First-principles data

r²SCAN with HSE06 band edges gives a B substitutional on O in alpha-Ga₂O₃ in R3̄c (remark: the host's gap may be too narrow) a transition level above valence band (-1/-2) of 4.32 eV and a transition level below conduction band (-1/-2) of 0.32 eV.
ωB97X-D3(BJ) predicts that gaseous Pt(MeCp)Me2⁻ (singlet, anion of: dimethyl(methylcyclopentadienyl)platinum) has a Hirshfeld charge on the Pt atom of 0.24 e, a Hirshfeld charge on the methylcyclopentadienyl ligand of -0.63 e and a Hirshfeld charge on each methyl ligand of -0.30 e.